Q: What does r2SCAN with HSE06 band edges give for a F-for-S substitution in AIS in R-3m, no. 166 (under the most favorable growth conditions for the defect)?
A: The energy of defect formation with the Fermi level at the gap centre is 0.12 eV.

Q: What does r2SCAN with HSE06 band edges give for a C-for-P substitution in MgBeSn₂P₄ in I-4, no. 82 (under the most favorable growth conditions for the defect) (remark: further charges may be stable)?
A: The energy of defect formation with the Fermi level at the gap centre is 2.53 eV.

Task: estimate the r2SCAN with HSE06 band edges result for a Si-for-Sb substitution in rhombohedral double perovskite Ba₂BiSbO₆ (under the most favorable growth conditions for the defect).
Answer: energy of defect formation with the Fermi level at the gap centre 2.42 eV

Task: estimate the r2SCAN+rVV10 with HSE06 band edges result for antisite At on the Br sublattice in K₈At₅Br₃ in R-3m, no. 166 (under the most favorable growth conditions for the defect).
Answer: energy of defect formation with the Fermi level at the gap centre -0.01 eV

Task: estimate the r2SCAN with HSE06 band edges result for Cl on O's site in Ca3Al2O6 in I4/mmm (site 4e at 0 0 0.3, in the growth that favours it most).
Answer: energy of defect formation with the Fermi level at the gap centre 2.04 eV

Q: What does r2SCAN with HSE06 band edges give for a N-for-S substitution in Y₂ZnS₄ in Pnma, no. 62 (Wyckoff position 4c at (0.41, 0.25, 0.27), growth conditions giving the defect its lowest formation energy)?
A: The energy of defect formation with the Fermi level at the gap centre is 1.09 eV.

Task: estimate the r2SCAN+rVV10 with HSE06 band edges result for an Al-for-Sn substitution in wurtzite-stannite Ag₂HgSnSe₄ (under the most favorable growth conditions for the defect) (remark: further charges may be stable).
Answer: energy of defect formation with the Fermi level at the gap centre 0.42 eV

Task: estimate the r2SCAN with HSE06 band edges result for a La-for-Ca substitution in K₂Ca₆Si₄O₁₅ in P2/c, no. 13 (Wyckoff site 4g, x = 0.49, y = 0.23, z = 0.42, growth conditions minimizing the defect's E_form) (remark: further charges may be stable).
Answer: energy of defect formation with the Fermi level at the gap centre -0.57 eV

Q: What does r2SCAN with HSE06 band edges give for a F-for-O substitution in Ge₂ON₂ in Cmc2₁, no. 36 (assuming phase equilibrium with the bulk decomposition products)?
A: The energy of defect formation with the Fermi level at the gap centre is 0.44 eV.

Task: estimate the r2SCAN with HSE06 band edges result for a Sn-for-Bi substitution in Bi₂CuSbO₆ in P2₁/c, no. 14 (under the most favorable growth conditions for the defect).
Answer: energy of defect formation with the Fermi level at the gap centre 1.78 eV

Task: estimate the r2SCAN with HSE06 band edges result for a S-for-P substitution in BaPt₂P₃ in P2₁/c, no. 14 (4e (0.07, 0.12, 0.57), under optimal growth conditions for forming this defect).
Answer: energy of defect formation with the Fermi level at the gap centre 1.11 eV

Q: What does r2SCAN with HSE06 band edges give for a Ge vacancy in lutetium pyrogermanate in P-1, no. 2 (Wyckoff 2i, x = 0.3, y = 0.33, z = 0.73, growth conditions giving the defect its lowest formation energy) (remark: further charges may be stable)?
A: The energy of defect formation with the Fermi level at the gap centre is 5.38 eV.

Task: estimate the r2SCAN+rVV10 with HSE06 band edges result for an O-for-Cl substitution in AlICl₆ in P2₁, no. 4 (lattice site 2a (0.19 0.81 0.95), host decomposition products as atomic reservoirs).
Answer: energy of defect formation with the Fermi level at the gap centre 1.10 eV

Q: What does r2SCAN+rVV10 with HSE06 band edges give for an O vacancy in smirnite (Bi₂O₂(TeO₃)) (4a position (0, 0, 0.27), optimal growth conditions for forming this defect) (remark: further charges may be stable)?
A: The energy of defect formation with the Fermi level at the gap centre is 0.13 eV.

Task: estimate the r2SCAN with HSE06 band edges result for Ce on Li's site in LiTa3O8 in C2/c (in the growth that favours it most) (remark: further charges may be stable).
Answer: energy of defect formation with the Fermi level at the gap centre -2.74 eV

Task: estimate the r2SCAN+rVV10 with HSE06 band edges result for a Zr-for-La substitution in La₃Au₃Bi₄ in I-43d, no. 220 (under the most favorable growth conditions for the defect).
Answer: energy of defect formation with the Fermi level at the gap centre 0.86 eV